Simulation summary

formula, symmetry, theory, remark, total magnetic moment per atom [μB/atom]
VTa₂, "Cmmm, orthorhombic", r2SCAN+rVV10, the magnetic order is undecided, 0.00
BiSrNaSe₃, "C2/m, monoclinic", r2SCAN, -, 0.00
Ir₉Os₃Fe₄, "Pm-3n, cubic", r2SCAN, -, 0.00
chalcopyrite SnCdAs₂, -, r2SCAN+rVV10, -, 0.00
ZnAl2TaS6, R-3m, r2SCAN+rVV10, -, 0.03
rocksalt BaTe, "Fm-3m, cubic", r2SCAN, -, 0.00
Sc2OsCd, P4/mmm, r2SCAN+rVV10, -, 0.00
FeMnO₃, "Cc, monoclinic", r2SCANh, the magnetic order is undecided, 0.00
Ba₄As₂Te, "I-42d, tetragonal", r2SCAN+rVV10, -, 0.00
RuLa₃Ge₂, "Pnma, orthorhombic", r2SCAN, -, 0.00
NbTeF₂, "Immm, orthorhombic", r2SCAN+rVV10, -, 0.00
AlGa₂InO₆, "P-1, triclinic", r2SCAN, -, 0.00
Ga₃Cd₂P₃Se₂, "Cmc2₁, orthorhombic", r2SCAN+rVV10, -, 0.00
AlIrRh₄Sc₂B₂, "P4/mbm, tetragonal", r2SCAN, -, 0.00
NbZnF₆, "I4/m, tetragonal", r2SCAN, -, 0.00
K₂Co(SeO₄)₂·2H₂O, "P-1, triclinic", r2SCAN+U, -, 0.00